Calculated properties

Ti2NbC, (100) film, about 10 Å thick (on the ordered crystal's own axes), with Hf for the outermost Ti | HSE06 | density of states within about 0.2 eV of the Fermi level: 0.663 states/eV per atom
D024 TiPt3 (P63/mmc) | PBEsol+DMFT | largest lasting moment of a d shell in the paramagnet: 0.066 μB | largest instantaneous moment of a d shell: 1.557 μB
RhMg4Ca (Pmma, orthorhombic), Ag substitutional on Mg (6-fold site), on 1 of 16 sublattice sites | LAK (remark: doubtful: it includes the strain energy of another functional's geometry) | substitution energy: 0.3 eV
Mo5V3N8 (P2/m, monoclinic), neutral Mo-site vacancy (site 1 of 4), 32-atom host supercell, chemical potentials taken from the elemental phases | PBEsol | defect formation energy: 3.1 eV